Simulation summary

According to rev-vdW-DF2, orthorhombic GaSeCl (space group Pnnm) has a calculated density of 4.00 g/cm^3 and a formation energy with respect to competing phases of -46 meV per atom. Experimentally, GaSeCl (phase not stated) has a density of 3.54 g/cm³.
According to DFT (r2SCAN), trigonal Ca2PdC3 (space group P-3m1) has a calculated density of 3.27 g/cm^3, a formation energy with respect to competing phases of 102 meV per atom, a cohesive energy of 5.44 eV/atom and a Fermi-level density of states of 0.28 per eV per atom.
According to DFT (r2SCAN), cubic Sc5Ga3O12 (space group Ia-3d) has a calculated density of 4.63 g/cm^3, a formation energy with respect to competing phases of 86 meV per atom and a cohesive energy of 6.25 eV/atom.
At the r2SCAN+rVV10 level, cubic Zn3Te (space group Pm-3m) shows a calculated density of 7.07 g/cm^3, a formation energy with respect to competing phases of 572 meV per atom, a cohesive energy of 1.58 eV/atom and a Fermi-level density of states of 0.40 per eV per atom.
At the DFT (r2SCAN) level, CaCuZnP2 (space group P3m1) shows a calculated density of 4.23 g/cm^3, a formation energy with respect to competing phases of 67 meV per atom, a cohesive energy of 3.53 eV/atom and a Fermi-level density of states of 0.37 per eV per atom.
According to r2SCAN+rVV10, cubic CaCl2 (space group Fm-3m) has a calculated density of 2.49 g/cm^3, a formation energy with respect to competing phases of 41 meV per atom and a cohesive energy of 4.38 eV/atom. In the lab, CaCl2 (Pnnm) shows a density of 2.15 g/cm³ (given as specific gravity) and a cohesive energy of 4.17 eV per atom (heats of formation).
At the DFT (r2SCAN) level, HoZrN2 (space group R-3m) shows a calculated density of 9.08 g/cm^3, a formation energy with respect to competing phases of -9 meV per atom and a Fermi-level density of states of 0.23 per eV per atom.
At the DFT (r2SCAN) level, tetragonal Hf2TiSb (space group I-4) shows a calculated density of 10.37 g/cm^3, a formation energy with respect to competing phases of 36 meV per atom, a cohesive energy of 5.41 eV/atom and a Fermi-level density of states of 0.65 per eV per atom.